TaWN (P3m1)
functional: DFT (PBEsol)
orientationally averaged ρλ figure of merit: 6.327 10⁻¹⁶ Ω m²
in-plane ρ_0 × λ (⊥ c): 6.902 10⁻¹⁶ Ω m²
product of resistivity and electron mean free path along the c direction: 5.423 10⁻¹⁶ Ω m²
Hill-averaged Poisson ratio: 0.350
v_L (polycrystal): 5.242 km/s
v_t (polycrystal): 2.517 km/s

A15 Ti3Hg
functional: DFT (PBEsol)
formation energy from the elements: -0.20 eV atom⁻¹